Computed values

C8H20AuF6N4P in No. 12 (at 2 GPa) was studied in TPSSh, where its computed E_g equals 4.4 eV. Within HSE06 hybrid DFT, InGaTeS5 in No. 1 is found to have a computed E_g of 2.6 eV. Within DFT (PBEsol), YSc2AlN4 in No. 12 ((010) in-plane biaxial strain of +1%) is found to have a computed E_g of 0.3 eV. Within PBEsol+D3, GeI4 in I-42m (at 6 GPa) is found to have a computed E_g of 0.0 eV. Within HSE06 hybrid DFT, MnHgF2 in No. 12 is found to have a computed E_g of 0.7 eV. IrCo3Ni in Imm2 (+1% biaxial strain in the (010) plane) was studied in DFT (PBEsol), where its computed E_g equals 0.0 eV. Within optB88-vdW, Sc2Pt6B in No. 225 is found to have a computed E_g of 0.0 eV. NbW2MoS8 in Pmm2 (+1.2% shear strain between [001] and [100]) was studied in rev-vdW-DF2, where its computed E_g equals 0.0 eV. Cu2Al3 in No. 164 ((10-10) in-plane biaxial strain of +0.8%) was studied in DFT (PBEsol), where its computed E_g equals 0.0 eV. In2ZrCl6 in No. 162 was studied in r²SCAN+rVV10, where its computed E_g equals 2.4 eV. Ta2MoSe4Te2 in No. 156 ((0001)-plane biaxial strain: +4.5%, cell clamped out of plane) was studied in DFT-LDA, where its computed E_g equals 0.0 eV. V2PtNi3 in P4/mmm was studied in HSE06 hybrid DFT, where its computed E_g equals 0.0 eV. AgCu2S2O10 in No. 12 ([010] axis strained uniaxially by -3%) was studied in optB88-vdW, where its computed E_g equals 0.0 eV. Within DFT (PBEsol), ordered Mo0.5W0.5C in No. 187 (same cell size and shape as NbMoC2) is found to have a computed E_g of 0.0 eV. Experiment gives unstrained Mo0.5W0.5C (hexagonal, P-6m2) a band gap of 0 eV (a metal, no gap). Ca2Zn4AlGa3 in C222 (on the lattice of Ca2Zn4AlSn3) was studied in HSEsol, where its computed E_g equals 0.0 eV. Sb2Se2Te in No. 166 ([11-20] axis strained uniaxially by -2%) was studied in DD-RSH-CAM+SOC, where its computed E_g equals 0.5 eV. Al3In3P2N3Sb in No. 25 was studied in HSE06 hybrid DFT, where its computed E_g equals 0.0 eV. Within r2SCAN meta-GGA, Ga6AlP6As in No. 160 (at 3 GPa) is found to have a computed E_g of 1.5 eV. Zn2RhAl3 in No. 166 (at 10 GPa) was studied in HSE06 hybrid DFT, where its computed E_g equals 0.0 eV. Within DFT (PBEsol), strontium iron niobate in No. 12 ([010] axis strained uniaxially by +2.4%) (remark: not the ground state) is found to have a computed E_g of 0.0 eV. Measurements on unstrained Sr2FeNbO6 (cubic double perovskite, Fm-3m) find a band gap of 2.06 eV. Within HSE06 hybrid DFT, CuAg5As2S8 in No. 5 (at 1.5 GPa) is found to have a computed E_g of 1.7 eV. zinc-blende indium monophosphide in No. 216 (under +4.5% shear between [001] and [110]) was studied in HSE06 hybrid DFT, where its computed E_g equals 1.2 eV. In experiments on unstrained InP (zincblende, F-43m), the band gap is 1.29 eV (300 K). Within r2SCAN meta-GGA, TaMoFe4 in No. 164 is found to have a computed E_g of 0.0 eV. Within r2SCAN meta-GGA, TaCo2 in No. 227 (FM state) is found to have a computed E_g of 0.0 eV.